C10H10O4S2 [P-1]
functional: r2SCAN+rVV10
average electron effective mass: 1.69 m0

C2H7N3O2 [P-1]
functional: LDA
average electron effective mass: 3.08 m0

BaZrSnO5 [C2/c]
functional: r²SCAN
average electron effective mass: 0.46 m0

Cs₃Rb₂CuBiSb [R3m]
functional: r²SCAN
average electron effective mass: 0.20 m0

Ca₃HfTiO₇ [I4mm], at 4 gigapascals
functional: LAK
average electron effective mass: 0.73 m0

Cu₂CdSiO₂Te₂ [C2]
functional: LAK
average electron effective mass: 0.18 m0

Mg₂SnS₄ [P3̄m1]
functional: r²SCAN
average electron effective mass: 0.29 m0

ordered AlP₀.₂Sb₀.₈ [R3m]
functional: OFR2
average electron effective mass: 0.16 m0